Simulation summary

PtGe2 in Pnnm, orthorhombic, isolated Cd solute atom by r2SCAN → ΔH_sol(Cd on Ge site) 0.75 eV, solution energy of Cd on the Ge site at saturation 0.83 eV, volume change per Cd atom substituting for Ge 7.5 Å³, binding energy between a vacancy and substitutional cadmium on the germanium site 0.85 eV